Simulation summary

Calculations on As6 Be1 Si3 Zn2 in No. 5 with r2SCAN yield a volume per atom of 20.6 Å³ per atom.
Calculations on Al1 Cl6 Ir1 in No. 43 with HSE06 yield a calculated energy band gap of 3.78 eV.